Within RPBE + dilute-defect thermodynamics, WSi2 (tungsten disilicide) in I4/mmm (0.2 at.% W-rich) (remark: the same calculation in r2SCAN missed its lab check on diffusion in compounds; may not be converged with the cell's size) is found to have an in-plane (⟂ c) effective diffusion activation energy at 300 °C, Si vacancy mechanism, including formation and migration terms of 1.14 eV, an in-plane (⟂ c) effective diffusion activation energy at 300 °C, W vacancy mechanism, including formation and migration terms of 9.80 eV, an effective activation energy for diffusion in the basal plane via the W antisite-vacancy pair at 300 °C (formation + migration) of 1.12 eV and an effective activation energy of diffusion perpendicular to the c axis at 300 °C, Si interstitial mechanism, formation and migration included of 7.23 eV.